First-principles data

a-HfO₂ on a-In₃GaZn₂O₈, O atom (bonded to 1 H at 1.01 Å, 1 Zn at 1.99 Å and 2 In at 2.21 to 2.29 Å; bonded to the added H; 4.0 Å into the amorphous In3GaZn2O8 from the interface) at interstitial H (charge +1; 3.2 Å into the amorphous In3GaZn2O8 from the interface) in a stack by r2SCAN ΔSCF on HSE06 geometries (remark: atoms' shifts narrowly missed their lab check; one small model of the interface) → ΔBE (O 1s, same atom, with defect minus without) 1.96 eV
PH₃ adsorbate on monoclinic ZrO₂(001) bearing 7.5 bridging F per nm² from fluorination, molecularly adsorbed at 0.93 per nm² by RPBE-D3//r2SCAN+rVV10 (remark: not checked against measurements) → energy of adsorption, negative when adsorption is favorable -0.64 eV
wurtzite AlN (P63mc), Ge on Al's site next to Ti on Al's site, charge -1, spin 1/2, about Cs symmetry, nucleus: Ge with 3 N at 1.96 to 1.98 Å and 1 Ti at 2.62 Å, part of the defect, 2.62 Å from the atom with the most spin by HSE06 → CQ(⁷³Ge) 68.5 MHz, η 0.19, spin-up minus spin-down electron count in the atom's Voronoi cell 0.027 electrons, local s-channel spin population (PAW-sphere projection) -0.013 electrons, PAW-sphere p spin population of the atom 0.003 electrons, atomic d spin population ρd (PAW sphere) 0.006 electrons
amorphous mixed oxide of indium, gallium and zinc in the atomic proportions 10:1:1, O atom (neighbours Ga at 2.03 Å (which has 5 O), In at 2.11 Å (6 O), In at 2.16 Å (6 O)), defect-free melt-quenched model 6, after rearrangement to a lower-energy configuration, 1 eV broadening, energies calibrated against the measured peak of ZnO by LAK with a full core hole on r2SCAN geometries (remark: not checked against measurements; a learned potential made the glass) → X-ray absorption cross-section σ at O K-edge peak 1 of 5 1.18 Mb, oxygen K-edge photoabsorption cross section at peak 2 of 5 0.62 Mb, peak absorption cross section σ_peak at the oxygen K edge (3rd peak out of 5) 0.48 Mb, oxygen K-edge X-ray absorption cross section at peak 4 of 5 0.51 Mb, oxygen K-edge X-ray absorption cross section at peak 5 of 5 0.45 Mb
O diffusion along the Σ11 (332)[1-10] symmetric tilt grain boundary in bcc Mo by r²SCAN (remark: this method missed its lab check) → barrier to interstitial diffusion of O along [11̄0] 1.91 eV, barrier to interstitial diffusion of O along [113̄] 1.29 eV
NH-terminated TiN(111) (1 ML of NH on the sites of the next N layer), Cl atom (no bond to the surface; accepting 3 H bonds from N) of reacted HCl (split into Cl (with no bond to the surface) and H (on N)), surface concentration Γ = 1.08 nm⁻² by PBEsol ΔSCF on r2SCAN+rVV10 geometries (remark: not checked against measurements; an idealized termination; other products may be lower) → ΔBE(Cl 2p3/2) vs. Cl bonded to H in HCl(g) (adsorbate-free surface work function Φ added) -7.74 eV
amorphous oxide of Ga and Zn in the atomic ratio 1:1, 13 O atoms (those within 4 Å of the defect) at an O vacancy (charge 0; the missing O was bonded to 1 Ga and 3 Zn; nearest metals Zn at 1.5 Å, Zn at 1.6 Å, Zn at 1.9 Å, Ga at 1.9 Å and Zn at 3.7 Å) by r²SCAN (remark: not checked against measurements; a learned potential made the glass) → average defect-induced change in the initial-state O 1s binding energy of the same atoms 0.10 eV
amorphous Ta2O5 with 4.7 OH per nm², etch step *Ta + *OH + HCl(g) + H2O(g) → *Ta-Cl + H2O(g) + H2O(g) (HCl turning OH into H2O, with H2O as the proton's relay), at a site with one Ta that starts bonded to O at 1.90, O at 1.90, O at 1.90, O at 2.04, O at 2.09 and O at 2.10 Å, 1.27 nm² cell by r2SCAN+rVV10 (remark: one patch of a glass that a learned potential made; the saddle covers only a later part of the step; the surface is metastable, as it has a lower form) → zero-point vibrational energy (ZPVE) correction to the barrier height from the adsorbed state 0.07 eV, transition-state ZPVE relative to that of the separated reactants 0.24 eV
Ti (P6₃/mmc, #194), free-standing 3.94 nm thick (0001) film, 17-atomic-layer-thick film by PBEsol on rescaled r2SCAN geometries (remark: functionals differ widely on its moments) → largest atomic moment, m_max 0.12 μB, algebraically smallest magnetic moment on any atom (largest moment defined as positive) -0.02 μB, net magnetic moment per 17-atom cell (sum of atomic moments) 0.20 μB
Ga₂O₃ (amorphous), Ga atom (with a share of the trapped electrons; neighbours O at 1.87, 1.90 and 1.97 Å; nearest metal Ga at 2.49 Å; 1.63 Å from the defect) at an O vacancy (charge 0; the missing O was bonded to 2 Ga; nearest metals Ga at 1.4 Å, Ga at 1.6 Å, Ga at 2.7 Å, Ga at 3.6 Å and Ga at 3.6 Å) by r²SCAN (remark: a learned potential made the glass) → number of s electrons gained within the atom's sphere on introducing the defect 0.09
alpha-quartz O₂Si (P3₂21, #154), (P_Si + V_Si) complex, overall spin moment 1 μB when the defect charge is -2, 0 μB when it is -3, metastable arrangement when it is -2 by r²SCAN (remark: one charge is never the lowest (negative U); an unsure charge correction; less sure for a partly filled level) → mass-weighted atomic displacement between the relaxed -2 and -3 charge states 2.67 amu^½ Å, peak atomic displacement for the -2/-3 charge-state pair 0.23 Å
β-Si3N4 (P63/m), C on Si's site next to Ge on Si's site, net spin 0 μB at charge -2 and 1 μB at charge -3, in a metastable form at charge -2 by HSE06 (remark: one charge is never the lowest (negative U); one vibration describes it poorly; from an extrapolated curve; such barriers missed their lab check, and real ones can be far lower) → Eb (Marcus), electron capture, q = -2 0.33 eV